DFT results

Within r²SCAN, HfN in P63/mmc is found to have a net moment of 0.00 μB/atom. Within r²SCAN+rVV10, CaAuBi in P63mc is found to have a density of 9.62 g/cm³, an energy above competing phases of 38 meV/atom, a cohesive energy of 3.61 eV/atom and a states at Fermi level of 0.05 per eV per atom.